Calculations on La12CoNi6 (Im-3, cubic) with r²SCAN yield a maximum local magnetic moment of 2.03 Bohr magnetons, a μ0M of 0.02 T, a magnitude of the spin polarization at the Fermi level of 1 % and a FM stabilisation energy against the most favourable competing order of 4 meV per magnetic atom.

Calculations on FeRuSi2 (P2_1, monoclinic) with r²SCAN yield a maximum local magnetic moment of 2.03 Bohr magnetons, a μ0M of 0.00 T, a magnitude of the spin polarization at the Fermi level of 0.00 % and a FM stabilisation energy against the most favourable competing order of -7 meV per magnetic atom.

Calculations on Ba4LaNi3O12 (R-3m, rhombohedral) with r²SCAN yield a maximum local magnetic moment of 0.09 Bohr magnetons, a μ0M of 0.04 T, a magnitude of the spin polarization at the Fermi level of 95 % and a FM stabilisation energy against the most favourable competing order of 10 meV per magnetic atom.

With r2SCAN+rVV10, we obtain for Ag2Ta2Se5 (P2_1/c, monoclinic) (remark: the magnetic order is undecided) a maximum local magnetic moment of 0.39 Bohr magnetons, a μ0M of 0.09 T, a magnitude of the spin polarization at the Fermi level of 30 % and a FM stabilisation energy against the most favourable competing order of 0.0 meV per magnetic atom.

Calculations on NiVF4 (P2/c, monoclinic) with r2SCAN+U yield a maximum local magnetic moment of 2.26 Bohr magnetons, a μ0M of 0.00 T and a FM stabilisation energy against the most favourable competing order of -37 meV per magnetic atom.

Calculations on YZrIrO6 (P2_1/c, monoclinic) with HSE yield a maximum local magnetic moment of 0.80 Bohr magnetons, a μ0M of 0.00 T and a FM stabilisation energy against the most favourable competing order of -27 meV per magnetic atom.

With r²SCAN, we obtain for Sr5C2Te (Cm) a maximum local magnetic moment of 0.11 Bohr magnetons, a μ0M of 0.00 T, a magnitude of the spin polarization at the Fermi level of 15 % and a FM stabilisation energy against the most favourable competing order of 155 meV per magnetic atom.

With r²SCAN, we obtain for V2ZnSn2 (Cmce, orthorhombic) a maximum local magnetic moment of 1.64 Bohr magnetons, a μ0M of 0.00 T and a magnitude of the spin polarization at the Fermi level of 0.00 %.

With r2SCAN+U, we obtain for TlFeO2 (P42/mnm) a maximum local magnetic moment of 3.66 Bohr magnetons, a μ0M of 0.00 T and a FM stabilisation energy against the most favourable competing order of -330 meV per magnetic atom.

With r2SCAN+U, we obtain for FeMoO3 (P6_3/mmc, hexagonal) a maximum local magnetic moment of 3.78 Bohr magnetons, a μ0M of 0.00 T and a FM stabilisation energy against the most favourable competing order of -162 meV per magnetic atom.

With r²SCAN, we obtain for MgFeAg2 (Pmma, orthorhombic) (remark: the magnetic order is undecided) a maximum local magnetic moment of 3.04 Bohr magnetons, a μ0M of 0.00 T, a magnitude of the spin polarization at the Fermi level of 0.00 % and a FM stabilisation energy against the most favourable competing order of -1 meV per magnetic atom.

Calculations on Co5AlSi2 (Immm, orthorhombic) with r²SCAN yield a maximum local magnetic moment of 1.79 Bohr magnetons, a μ0M of 0.78 T, a magnitude of the spin polarization at the Fermi level of 23 % and a FM stabilisation energy against the most favourable competing order of 30 meV per magnetic atom.

With r2SCAN+U, we obtain for Cs2BaU2O7 (I4/mmm, tetragonal) a maximum local magnetic moment of 0.85 Bohr magnetons, a μ0M of 0.00 T and a FM stabilisation energy against the most favourable competing order of -9 meV per magnetic atom.

Calculations on ZrCo3Ge3 (Fmmm, orthorhombic) with r²SCAN yield a maximum local magnetic moment of 0.37 Bohr magnetons, a μ0M of 0.00 T and a magnitude of the spin polarization at the Fermi level of 0.00 %.

Calculations on Sc2IrO5 (P1) with r²SCAN yield a maximum local magnetic moment of 0.42 Bohr magnetons, a μ0M of 0.02 T, a magnitude of the spin polarization at the Fermi level of 2 % and a FM stabilisation energy against the most favourable competing order of -7 meV per magnetic atom.

With r²SCAN, we obtain for Sr3WCr2MnCu2 (P3m1) (remark: the magnetic order is undecided) a maximum local magnetic moment of 3.74 Bohr magnetons, a μ0M of 0.08 T, a magnitude of the spin polarization at the Fermi level of 1 % and a FM stabilisation energy against the most favourable competing order of -379 meV per magnetic atom.